Simulation summary

Formula, Space group, Case, Functional, Result
ZrGe2N4, R3m, "Al substituting for Ge (3-fold site), 1 in 8", r2SCAN, lattice constant a 6.045 Å; lattice constant c 15.04 Å; mean distance from the doped site to its 3 nearest neighbours 1.900 Å; change in volume per atom -0.505 %
Ba5Ta4O15, P-3m1, "Hf substituting for Ta (3-fold site), 1 in 4", r2SCAN, lattice constant a 5.812 Å; lattice constant c 11.97 Å; mean distance from the doped site to its 3 nearest neighbours 1.978 Å; change in volume per atom 1.437 %
SrAsH, P2₁/m, -, HSE06, lattice constant a 4.375 Å; lattice constant b 4.787 Å; lattice constant c 6.473 Å; density 4.042 g/cm³; mean distance to the nearest neighbour 1.942 Å; β of the conventional cell 97.58 °
MnPd₄Al₅, P4/mmm, -, r2SCAN, lattice constant a 3.014 Å; lattice constant c 15.65 Å; density 7.192 g/cm³; mean distance to the nearest neighbour 2.639 Å; shortest distance between two atoms 2.630 Å
TaNb₂WS₈, Pmm2, "O substituting for S (next to 1 Nb and 2 Ta), substitution level 1/16", r2SCAN+D3(BJ), lattice constant a 3.267 Å; lattice constant b 12.27 Å; lattice constant c 5.666 Å; mean distance from the doped site to its 3 nearest neighbours 2.064 Å; change in volume per atom -1.245 %
ordered SrHf₀.₇₅Ti₀.₂₅O₃, P1̄, -, PBEsol, lattice constant a 5.687 Å; lattice constant b 5.697 Å; lattice constant c 8.060 Å
HfSn4S3Se7, P3m1, "Al substituting for Sn (site 3 of 4), 1 in 12", r2SCAN+rVV10, lattice constant a 3.744 Å; lattice constant c 30.44 Å; mean distance from the doped site to its 6 nearest neighbours 2.540 Å; change in volume per atom -1.810 %
In₃AsS₃, Cm, -, HSE06, lattice constant a 13.82 Å; lattice constant b 4.084 Å; lattice constant c 7.166 Å; density 4.300 g/cm³; mean distance to the nearest neighbour 2.470 Å; β of the conventional cell 100.1 °
wolframite-type MgMoO₄, P2/c, "Se substituting for Mo, substitution level 1/4", HSE06, lattice constant a 4.663 Å; lattice constant b 5.617 Å; lattice constant c 4.849 Å; mean distance from the doped site to its 4 nearest neighbours 1.748 Å; change in volume per atom -2.478 %
HfSnSe₂Te₂, P3m1, -, r2SCAN+D3(BJ), lattice constant a 3.912 Å; lattice constant c 13.04 Å
enargite-type Cu₃SbS₄, -, "Pb substituting for Sb, substitution level 1/4", r2SCAN, lattice constant a 7.568 Å; lattice constant b 6.556 Å; lattice constant c 6.283 Å; mean distance from the doped site to its 4 nearest neighbours 2.556 Å; change in volume per atom 0.691 %
LiNbO3-type ZnTiO₃, -, "Ir substituting for Ti, substitution level 1/8", r2SCAN, lattice constant a 5.098 Å; lattice constant c 13.71 Å; mean distance from the doped site to its 3 nearest neighbours 1.992 Å; change in volume per atom 0.284 %